Calculated properties

Crystal	Case	Functional	Remark	Bader net atomic charge (NAC) of Y [e]	Summed ligand Bader charge [e]	Δz of the Y atom (positive outward) [Å]	Shortest bond length between the Y atom and the surface [Å]	Number of unbroken bonds between the Y atom and the surface
bare bixbyite Y2O3(111)	top Y atom (originally bonded to 5 O) carrying 3 Cl and 2 N2H4 (the surface has 3 H on its O atoms), 1.94 nm² cell	r2SCAN+rVV10	a state may be metastable	2.19	-2.39	0.90	2.19	3